Q: What does rev-vdW-DF2 give for flake-C13 adsorbed on Mo(110) (flake-C13: three fused rings of six bare carbon atoms, around one that they share) (remark: this method missed its lab check)?
A: The formation energy (reference species: CH4(g), H2(g)) is 16.80 eV.

Task: estimate the HSE06 (relaxed in HSE06) result for a substitutional nitrogen impurity (N_O) in low-density (4.75 g cm⁻³) amorphous InGaZnO4 (E_F = E_C, relative to ½N2 and ½O2, O site bonded in the pristine host to Zn at 1.95, 2.00 and 2.05 Å and In at 2.06 Å) (remark: a learned potential made the glass; not checked against measurements, and a related check on crystals missed; one site in one model).
Answer: formation energy at charge +1 5.59 eV, formation energy at charge 0 4.88 eV and formation energy at charge -1 4.01 eV

Q: What does r²SCAN+rVV10//rev-vdW-DF2 give for cyclo-C(CH)CH(O)CHCCCH adsorbed on Ru(10-11) (remark: the same calculation in rev-vdW-DF2 missed its lab check)?
A: The E_f [CH4(g)/H2O(g)/H2(g) reference] is 7.45 eV.